(100) Zr₂Sr₃O₅S₂ surface (space group #36) by r2SCAN => E_vac − E_VBM 6.04 eV
Ga₂Ra₂Se₅ (space group #61) by r2SCAN+rVV10 => modulus of elasticity in shear 18 GPa, elastic modulus 46 GPa
(010) InRu₂Sm₃ surface (space group #63) by r2SCAN+rVV10 => specific surface energy 1.18 J/m2
Sn₁₄Ti₄RhBiO₄₀ (space group #2) by r2SCANh => computed E_gap with SO coupling 1.87 eV, ρ 6.67 g/cm³, ΔE vs. competing phases 36 meV/atom
antiperovskite SnCo₃C by r2SCAN => compression modulus 220 GPa
RhMg₂Cs₂Sb₃O₁₂ (space group #2) by r2SCAN => cell volume per atom 15.9 Å³/atom
(0001) Cd₂CoB₂F₁₄ surface (space group #147) by r2SCAN+rVV10 => semilocal IP 10.53 eV, CBM depth below vacuum (semi-local functional) 9.59 eV
Pt₃Ti₁₁B₁₂C₄ (space group #164) by r2SCAN => modulus of elasticity in shear 174 GPa, elastic modulus 422 GPa
(201) Pt₃SmGe surface (space group #129) by RPBE => RPBE E_ads(CO₂, molecular) -0.18 eV
(0001) 1T-PdTe₂ surface by r2SCAN => specific surface energy 0.18 J/m2
(001) Al₂Ni₃Mg₃ surface (space group #123), NSP calculation by r2SCAN => specific surface energy 0.82 J/m2
Y₄SrSi₃O₁₃ (space group #174) by r2SCAN => ρ 4.66 g/cm³, ΔE vs. competing phases 8 meV/atom, E_coh 6.86 eV/atom